Calculated properties

Q: What does GGA-PBEsol give for triclinic zirconium tantalum niobium oxide (Zr2Ta3Nb3O12) (P1) (remark: doubtful)?
A: The direction-averaged optical dielectric constant is 7.303 and the long-wavelength index of refraction (isotropic average) is 2.702.

Q: What does GGA-PBEsol give for monoclinic AlGa4N4P (Cm)?
A: The formation enthalpy is -0.6 eV/atom.

Q: What does GGA-PBEsol give for monoclinic TaMo3CN (Cm)?
A: The longitudinal wave velocity of the polycrystalline aggregate is 6.258 km s⁻¹, the vt (polycrystal) is 3.080 km s⁻¹ and the Debye temperature from elastic wave velocities is 445.5 K.

Task: estimate the r2SCAN+D3(BJ) result for rhombohedral Bi3SbSe2Te4 (R3m) (+0.75% uniaxial strain along [1-100]).
Answer: volume per atom 32 Å^3/atom

Task: estimate the GGA-PBEsol result for cubic sodium calcium arsenide (NaCaAs) (F-43m).
Answer: direction-averaged optical dielectric constant 6.550, long-wavelength index of refraction (isotropic average) 2.559 and linear birefringence (e-ray index minus o-ray index) 0.000

Task: estimate the r2SCAN meta-GGA result for wurtzite MgTe.
Answer: lattice constant a 4.573 Å, c-axis length 7.451 Å, density 3.739 g cm⁻³, average nearest-neighbour interatomic distance 2.797 Å and mean interatomic distance between tellurium and its 4 nearest neighbouring atoms 2.798 Å
Experimentally, MgTe (P63mc) has a = 4.54, c = 7.39 Å (wurtzite, 298 K) and a density of 3.85 g/cm³ (wurtzite).

Q: What does rVV10 give for monoclinic AlSiTe3 (C2/m) (+0.5% biaxial strain in the (001) plane) (remark: without LO-TO splitting)?
A: The highest optical phonon frequency at Γ is 467 cm^-1.

Q: What does GGA-PBEsol give for tetragonal silver cadmium selenide (Ag2CdSe4) (I41/a)?
A: The formation enthalpy is -0.1 eV/atom.

Q: What does HSE06 hybrid DFT give for monoclinic GaAl3As2PSb (Pm) (-1% biaxial strain in the (001) plane)?
A: The lowest zone-center optical phonon frequency (negative if imaginary) is 57.94 cm^-1.

Task: estimate the PET-OMat-S (machine-learned potential) result for cubic manganese cadmium nitride (Mn3CdN) (Pm-3m) (remark: not the ground state).
Answer: lowest zone-center optical phonon frequency (negative if imaginary) 157.2 cm^-1

Task: estimate the r2SCAN+SOC result for orthorhombic ruthenium boride (RuB2) (Pmmn) (+1% biaxial strain in the (100) plane, other dimensions held).
Answer: N(E) within ~0.2 eV of EF 0.188 states/eV per atom, elastic strain energy 4.237 meV per atom and mean in-plane stress (negative in compression) 7.494 GPa

Q: What does DFT-LDA give for trigonal silver indium antimonide (Ag2In2Sb) (P-3m1) (remark: doubtful: it includes the strain energy of another functional's geometry)?
A: The formation enthalpy is 0.1 eV/atom.

Task: estimate the AM05 result for orthorhombic La2CuAuZn4Ge2 (Amm2).
Answer: N(E) within ~0.4 eV of EF 0.394 states/eV per atom

Task: estimate the optB88-vdW result for orthorhombic Li2LaPd2 intermetallic (Fmmm).
Answer: volume per atom 20 Å^3/atom

Q: What does MACE-MPA-0 (machine-learned potential) give for tetragonal Co2Ni2GeSi (P4mm)?
A: The lowest zone-center optical phonon frequency (negative if imaginary) is 111.2 cm^-1.

Task: estimate the DFT-LDA result for tetragonal MnReRh4Al6 intermetallic (I4/mmm).
Answer: net spin moment 0.2 Bohr magnetons per atom